| Crystal | Case | Method | Remark | Result |
|---|---|---|---|---|
| a free-standing (-111) film of 5 cation layers cut from monoclinic (P21/c) ZrO2 | with 2 × (O replaced by NH) on each face per 44 Å² cell | r2SCAN+rVV10 | not checked against measurements | mean bond length of O bound to 4 cations (at the surface) 2.19 Å; mean Bader charge of O bound to 4 cations (at the surface) -1.37 e |
| a free-standing (110) film of 2 cation layers cut from tetragonal (P42/nmc) Hf0.5Zr0.5O2 | indexed on a 3.6 × 3.6 × 5.2 Å cell, Hf and Zr in alternate planes, with 2 H2O taken up on each face per 26 Å² cell | r2SCAN+rVV10 | not checked against measurements | mean bond length of O bound to 4 cations (at the surface) 2.23 Å; mean Bader charge of O bound to 4 cations (at the surface) -1.32 e; mean bond length of OH bound to 2 cations (at the surface) 2.21 Å; mean Bader charge of OH bound to 2 cations (at the surface) -0.69 e |
| a free-standing (111) film of 5 cation layers cut from polar orthorhombic (Pca21) HfO2 | polar axis c, with 1 × (F⁻ added on the positive face and H⁺ added on the negative face) per 45 Å² cell | r2SCAN+rVV10 | not checked against measurements | mean bond length of O bound to 4 cations (at the polarization's positive face) 2.17 Å; mean Bader charge of O bound to 4 cations (at the polarization's positive face) -1.35 e |